Simulation summary

At the HSE06 level, the W-Rh compound W₃Rh₅ (space group Amm2) (at p = 6 GPa) shows a theoretical E_gap of 0.00 eV.
According to AM05, the Ti-Mg compound Ti₃Mg₅ (space group Pmmm) (constrained to the Ti₃In₅ lattice) has a total magnetic moment per atom of 0.15 Bohr magnetons per atom.
According to PET-OMat-S (machine-learned potential), TiHf2Ga (space group P4/mmm) has a B0 of 106 GPa.
According to r²SCAN, tetragonal silicon(IV) sulfide (-1.6% equibiaxial strain in (110)) has a total energy per atom referenced to zero strain of 2.417 meV/atom and an average in-plane stress (tensile positive) of -1.034 GPa.
According to SevenNet-0 (machine-learned potential), NbTi₅CN₅ (space group P3m1) has an E_f of -1.53 eV per atom.
At the r²SCAN level, zinc tin diphosphide (space group P4̄m2) (-1% equibiaxial strain in (001)) shows an out-of-plane strain normal to (001) of 0.961 %.
At the HISS level, LaAg2Si2 (space group I4/mmm) shows a theoretical E_gap of 0.00 eV.
According to PBEsol, TiZnAg₂S₃Te (space group Cm) has an E_f of -0.55 eV per atom.
At the r²SCAN level, Mn2CoZn (space group P4mm) (-1.5% biaxial strain in the (100) plane) shows a density of states within about 0.2 eV of the Fermi energy of 0.781 states/eV per atom, a ⟨vF⟩ of 2.586 10⁵ m/s, a spin polarisation near the Fermi level of -51.68 %, a largest on-site spin moment of 3.916 μ_B, a total energy per atom referenced to zero strain of 2.482 meV/atom and an average in-plane stress (tensile positive) of -1.747 GPa.
According to PET-MAD-S 1.6 (machine-learned potential), Hg₃MgSeTe₃ (space group R3m) has a cell volume per atom of 33.3 Å³/atom.
According to HSE06, PdIr₂Si₂ (palladium iridium silicide) (space group P3̄m1) (remark: without LO-TO splitting) has an ω_max(Γ) of 362 1/cm.
When unstrained SiO2 (quartz, P3121) is measured, the refractive index is 1.55 (average index). When unstrained SiO2 (α-quartz, P3121) is measured, the exciton binding energy is 0.6 eV (single crystal, approximate, absorption edge minus first exciton peak). According to G0W0+BSE, β-cristobalite SiO2 (space group I-42d) (+1.5% shear strain between [110] and [001]) has an exciton binding energy (lowest direct state) of 1.384 eV and a real part of the complex refractive index at 589 nm with excitonic effects of 1.501.
According to r2SCAN+D3(BJ), LiBa2NS (space group P4/mmm) has a cell volume per atom of 23.7 Å³/atom.
According to WC, BaSrTe₂ (barium strontium telluride) (space group P4/mmm) (uniaxial strain ∥ [001]: +2%, transverse dimensions constant) has a total energy per atom referenced to zero strain of 4.144 meV/atom and a uniaxial stress (tension positive) of 1.551 GPa.
According to HSE06, AuZnIn (space group F-43m) has a theoretical E_gap of 0.00 eV.
According to HSE06, HfTa₂C₂ (hafnium tantalum carbide) (space group Immm) has a cell volume per atom of 13.6 Å³/atom.
According to LDA, RhIr₂P₃I₅Cl (space group Cm) has a cell volume per atom of 23.7 Å³/atom.
According to PBEsol, the Ta-Cu-In compound TaCu₂In (space group Fm3̄m) (+2% equibiaxial strain in (110)) has a cell volume per atom of 15.3 Å³/atom.
At the HSE06 level, Sn₅Se₆ (tin selenide) (space group C2/m) shows a theoretical E_gap of 0.00 eV.
At the r²SCAN level, RuRhPt4Al6 (space group I4/mmm) shows a density of states within about 0.4 eV of the Fermi energy of 0.261 states/eV per atom and a highest Γ-point phonon frequency of the simulation cell of 374.2 1/cm.
According to PBEsol, Sn₇S₃Se₄ (space group R3m) has a GH of 30.96 GPa, a VRH-averaged elastic modulus E of 78.82 GPa, a second-order elastic constant C11 of 97.98 GPa, a second-order elastic constant C12 of 31.59 GPa, a second-order elastic constant C13 of 45.10 GPa and a second-order elastic constant C33 of 80.79 GPa.
At the PBEsol level, CsAgF₅ (cesium silver fluoride) (space group C2/m) shows an E_f of -1.55 eV per atom.
According to HSE06, Zn2GaNO2 (space group Cmc21) has a cell volume per atom of 11.8 Å³/atom.
According to PBEsol, Hg₃S₂Se (space group Cmc2₁) has a lowest optical-branch frequency at the BZ center (negative for an imaginary mode) of 22.55 1/cm.
According to HSE06, Nb₂CrCN₂ (space group Immm) (+1.5% equibiaxial strain in (010)) (remark: doubtful) has a total energy per atom referenced to zero strain of 9.261 meV/atom.
At the LDA level, the Mg-Ru-Pd-In compound MgRuPdIn (space group F4̄3m) (-1.6% equibiaxial strain in (111)) shows a density of states within about 0.2 eV of the Fermi energy of 0.392 states/eV per atom, a ⟨vF⟩ of 5.798 10⁵ m/s, a total energy per atom referenced to zero strain of 8.547 meV/atom and an average in-plane stress (tensile positive) of -5.495 GPa.
According to HSEsol+SOC, the La-Pt-Zn-Al compound LaPtZnAl₂ (space group I4mm) has a density of states within about 0.2 eV of the Fermi energy of 0.461 states/eV per atom.
At the WC level, Sr₃CaBr₈ (strontium calcium bromide) (space group I4/mmm) (uniaxially strained by +3% along [001]) shows a lowest optical-branch frequency at the BZ center (negative for an imaginary mode) of 30.87 1/cm.
According to r2SCAN+rVV10, ZrMn₂S₆ (zirconium manganese sulfide) (space group P3̄m1) has an E_f of -1.18 eV per atom.
At the r²SCAN level, LaCu3Ge (space group Cm) shows a theoretical E_gap of 0.00 eV.
At the PBEsol level, manganese aluminium boride MAB phase (uniaxially strained by -2% along [100]) shows a total magnetic moment per atom of 0.16 Bohr magnetons per atom.
At the r²SCAN level, TiHf₂S₃Se₃ (space group R3) shows an effective mass of electrons of 0.66 m_0.